1. Lu4CSe3 (Cmmm, #65): r²SCAN crystallographic density Dx 9.569 g/cc, average nearest-neighbor distance 2.600 angstrom, unit-cell parameter a 7.891 angstrom, cell length b 11.00 angstrom, unit cell dimension c 3.793 angstrom, mean bond length between the Se site and its 6 nearest neighbours 2.845 angstrom
2. Fe3Pd3Pt2 (Pmmm, #47): PBEsol crystallographic density Dx 13.29 g/cc, average nearest-neighbor distance 2.645 angstrom, unit-cell parameter a 3.802 angstrom, cell length b 3.821 angstrom, unit cell dimension c 7.541 angstrom, mean bond length between the Pt site and its 12 nearest neighbours 2.686 angstrom
3. Y2Pt2O5 (P42/m, #84): PBEsol crystallographic density Dx 9.663 g/cc, average nearest-neighbor distance 2.077 angstrom, unit-cell parameter a 6.422 angstrom, unit cell dimension c 5.400 angstrom, mean bond length between the Pt site and its 4 nearest neighbours 2.020 angstrom
4. TiV2CrN4 (Cmmm, #65): PBEsol (remark: doubtful) crystallographic density Dx 6.185 g/cc, average nearest-neighbor distance 2.041 angstrom
5. Ba2PbMoO6 (C2/m): HSE06 crystallographic density Dx 7.009 g/cc, average nearest-neighbor distance 2.123 angstrom, unit-cell parameter a 10.41 angstrom, cell length b 6.023 angstrom, unit cell dimension c 6.175 angstrom, angle between the a and c axes of the conventional cell 124.5 °
6. Si5C3 (P-4m2, #115), P = 6 GPa: r²SCAN crystallographic density Dx 3.181 g/cc, average nearest-neighbor distance 1.973 angstrom, smallest first-neighbour distance of silicon 1.820 angstrom, longest Si–neighbour distance in the first coordination sphere 2.590 angstrom, ΔV/V0 -13.76 %
7. L12 Ni3Sn, uniaxial [001] strain of -1.2%: r²SCAN crystallographic density Dx 9.765 g/cc, average nearest-neighbor distance 2.600 angstrom, smallest first-neighbour distance of tin 2.600 angstrom, longest Sn–neighbour distance in the first coordination sphere 2.622 angstrom, average transverse strain 0.431 %
8. RuNi8 (I4/mmm, #139): PBEsol crystallographic density Dx 9.780 g/cc, average nearest-neighbor distance 2.462 angstrom, unit-cell parameter a 7.435 angstrom, unit cell dimension c 3.506 angstrom, mean bond length between the Ni site and its 12 nearest neighbours 2.477 angstrom
9. BaYPd4 (F-43m, #216): r²SCAN crystallographic density Dx 8.996 g/cc, average nearest-neighbor distance 2.919 angstrom, unit-cell parameter a 7.837 angstrom, mean bond length between the Pd site and its 6 nearest neighbours 2.771 angstrom
10. HfV3Mo2Ge4 (Amm2, #38): r²SCAN crystallographic density Dx 8.902 g/cc, average nearest-neighbor distance 2.524 angstrom, unit-cell parameter a 3.443 angstrom, cell length b 9.270 angstrom, unit cell dimension c 9.512 angstrom, mean bond length between the V site and its 6 nearest neighbours 2.581 angstrom
11. In3N2P (Cmc21): HSE06 crystallographic density Dx 6.109 g/cc, average nearest-neighbor distance 2.232 angstrom, unit-cell parameter a 11.24 angstrom, cell length b 6.454 angstrom, unit cell dimension c 6.048 angstrom, first-shell ⟨d⟩ at the In site 2.175 angstrom
12. Cd2SSe (P4/nmm, #129): r²SCAN+rVV10 crystallographic density Dx 6.485 g/cc, average nearest-neighbor distance 2.711 angstrom, unit-cell parameter a 3.937 angstrom, unit cell dimension c 11.10 angstrom, mean bond length between the Cd site and its 3 nearest neighbours 2.755 angstrom